Simulation summary

Calculations on anti-CdI2-type CTa2 with DFT-r2SCAN yield a DOS near E_F (about ±0.2 eV) of 0.216 states/eV per atom and a mean carrier speed at the Fermi energy of 5.005 10⁵ m/s.
Calculations on a 2D sheet of Fe2PCl in P4mm (layer count 1) with rev-vdW-DF2 (remark: doubtful) yield a DOS near E_F (about ±0.2 eV) of 0.724 states/eV per atom.
Calculations on the (0 1 0) NbMoAs2 surface in P2_1/m (film thickness 6.9 Å) with DFT (LDA) yield a DOS near E_F (about ±0.2 eV) of 0.665 states/eV per atom.
With r2SCAN+rVV10, we obtain for the (001) surface of B20 NiSi in P213 (6.7 Å film) a DOS near E_F (about ±0.2 eV) of 0.353 states/eV per atom.
Calculations on the (0 0 1) W3Ge2Si4 surface in C2/m (film thickness 13.7 Å) with DFT (LDA) yield a DOS near E_F (about ±0.2 eV) of 0.526 states/eV per atom.
Calculations on the (1 0 0) Pd2GeSi surface in P2_1 (film thickness 4.9 Å) with DFT-r2SCAN yield a DOS near E_F (about ±0.2 eV) of 0.239 states/eV per atom.
Calculations on the (0 0 1) MnP surface in Pnma (film thickness 8.7 Å) with DFT-r2SCAN yield a DOS near E_F (about ±0.2 eV) of 0.664 states/eV per atom, an electron spin polarization in an energy window around E_F of -9.56 % and a maximum local spin moment of 2.590 μB.
Calculations on alpha-TiBr3 with DFT-r2SCAN yield a DOS near E_F (about ±0.2 eV) of 0.718 states/eV per atom, an electron spin polarization in an energy window around E_F of 100 % and a maximum local spin moment of 0.919 μB.
Calculations on the (1 0 1) Th2Al surface in I4/mcm (film thickness 4.5 Å) with r2SCAN+SOC yield a DOS near E_F (about ±0.2 eV) of 1.513 states/eV per atom.
With rSCAN, we obtain for NbWS4 in Cm a DOS near E_F (about ±0.2 eV) of 0.415 states/eV per atom.
Calculations on WMoGe2Si2 in C2/m with DFT-PBE yield a DOS near E_F (about ±0.2 eV) of 0.172 states/eV per atom.
Calculations on a (010) thin film of CoB (ca. 11 Å thick) with DFT-PBE yield a DOS near E_F (about ±0.2 eV) of 0.529 states/eV per atom.
With DFT-PBE, we obtain for ZrSi2 in Cmcm a DOS near E_F (about ±0.2 eV) of 0.231 states/eV per atom.
With DFT (LDA), we obtain for a (110) film of FeAl (about 8 Å thick, with V for the outermost Al) (remark: doubtful) a DOS near E_F (about ±0.2 eV) of 0.880 states/eV per atom, an electron spin polarization in an energy window around E_F of -10.94 % and a maximum local spin moment of 1.519 μB.
Calculations on the (1 0 0) SrZrAg2Ga2 surface in Imm2 (film thickness 8.6 Å) with DFT-r2SCAN yield a DOS near E_F (about ±0.2 eV) of 0.691 states/eV per atom.
Calculations on the (100) surface of ZrMoIr2Si2 in Pmn21 (3.8 Å film) with DFT (LDA) yield a DOS near E_F (about ±0.2 eV) of 0.822 states/eV per atom.